Calculated properties

* orthorhombic LaTaO4: GGA-PBEsol density 7.88 g/cm³
* Tl2V2HBr5 [C2/m]: r²SCAN+U+rVV10 density 5.72 g/cm³, energy above competing phases 35 meV/atom
* Rb2PdTe2 [Immm]: r²SCAN density 4.97 g/cm³, energy above competing phases -26 meV/atom, cohesive energy 2.98 eV/atom
* cubic TiVNiZn [F-43m]: r²SCAN density 6.86 g/cm³, energy above competing phases 36 meV/atom, cohesive energy 4.12 eV/atom, states at Fermi level 0.09 per eV per atom
* cubic LuWOs2 [Pm-3m]: r²SCAN density 18.59 g/cm³, energy above competing phases 303 meV/atom, cohesive energy 7.14 eV/atom, states at Fermi level 0.80 per eV per atom
* rhombohedral KPdCrF6 [R3]: r²SCAN+U density 3.86 g/cm³, energy above competing phases 29 meV/atom
* LiPbBO3 [P-1]: r²SCAN density 5.13 g/cm³, energy above competing phases 4 meV/atom, cohesive energy 5.30 eV/atom
* monoclinic IrP3H3 [C2/m]: r²SCAN density 5.64 g/cm³, energy above competing phases 94 meV/atom, cohesive energy 3.80 eV/atom